Simulation summary

| formula | case | functional | remark | base-10 logarithm of the per-site net rate in s⁻¹ at 150 °C, assuming no competing reactions | base-10 logarithm of the per-site net rate in s⁻¹ at 250 °C, assuming no competing reactions | base-10 logarithm of the per-site net rate in s⁻¹ at 350 °C, assuming no competing reactions | base-10 logarithm of the per-site net rate in s⁻¹ at 450 °C, assuming no competing reactions |
|---|---|---|---|---|---|---|---|
| methylated amorphous SiO2 (a model of SiOCH), with 2.8 Si-CH3 and 1.4 OH per nm² | reaction O-H* + SiH3(NSi2H6) → O-SiH3* + disilazane, 1.45 nm² cell, gas at 10 Pa | transition-state theory on optB88-vdW//r2SCAN+rVV10 | r2SCAN+rVV10 missed its lab check on sticking probabilities; one patch of a glass that a learned potential made; the slab may have a lower form | -4.0 | -3.5 | -3.2 | -2.9 |